With hybrid DFT (HSE06), we obtain for Sn2Co2Ca (space group I4/mmm, tetragonal) a formation energy per atom of 0.05 eV per atom.